First-principles data

At the r²SCAN+rVV10 level, CdCl$_{3}$In (space group Pnma, No. 62) shows an elastic shear modulus of 11 GPa and an E-modulus of 29 GPa.
At the DFT (r2SCAN) level, Mg2In2O5 (space group Cmcm) shows an elastic shear modulus of 73 GPa and an E-modulus of 190 GPa.
According to DFT (PBE), N$_{5}$Ti$_{4}$Zr (space group R$\bar{3}$m, No. 166) has an elastic shear modulus of 169 GPa and an E-modulus of 420 GPa.
According to DFT (r2SCAN), LaNiP (space group I41md) has an elastic shear modulus of 52 GPa and an E-modulus of 136 GPa.
According to DFT (r2SCAN), B$_{3}$Re$_{6}$V (space group P6$_{3}$mc, No. 186) has an elastic shear modulus of 168 GPa and an E-modulus of 438 GPa.
According to DFT (r2SCAN), GdMg2N2 (space group P-3m1) has an elastic shear modulus of 80 GPa and an E-modulus of 197 GPa.
According to r²SCAN+rVV10, FO$_{2}$U (space group P2$_{1}$/m, No. 11) has an elastic shear modulus of 47 GPa and an E-modulus of 128 GPa.
At the DFT (r2SCAN) level, Co$_{4}$Ni (space group P4/mmm, No. 123) shows an elastic shear modulus of 67 GPa and an E-modulus of 181 GPa.
According to DFT (r2SCAN), LaZnIn (space group P63/mmc) has an elastic shear modulus of 42 GPa and an E-modulus of 103 GPa.
At the DFT (r2SCAN) level, CdNaSb (space group Pnma, No. 62) shows an elastic shear modulus of 16 GPa and an E-modulus of 43 GPa.
At the DFT (r2SCAN) level, CdEu$_{2}$Pb (space group Fm$\bar{3}$m, No. 225) shows an elastic shear modulus of 21.5 GPa and an E-modulus of 54 GPa.
According to r²SCAN+rVV10, F$_{6}$MgPd (space group P$\bar{1}$, No. 2) has an elastic shear modulus of 20.6 GPa and an E-modulus of 51.8 GPa.